Simulation summary

When a (0 1 0) slab of Sn₂AgNi₃Sb [Cm, no. 8] (4.1 Å thin film) is calculated with PBEsol+DMFT, the highest long-lived on-site d-electron moment in the paramagnetic (PM) phase is 0.142 μB, the largest instantaneous d-electron local moment is 0.983 μB and the mass enhancement m*/m is 1.421.